DFT results

DFT-PBEsol run on clean Si(001)-(2×1) surface, band of the Ge-H stretch of GeH2 bonded to Ge (the lower in wavenumber of 2 such; one mode per cell) at the reacting site after the step Ge2H6(g) → Ge2H5* + H* (at the two atoms of one dimer (bare Si and bare Ge)), 2.4 nm² cell (remark: the product may have lower forms) finished: average interatomic distance in the bonds that stretch = 1.549 angstrom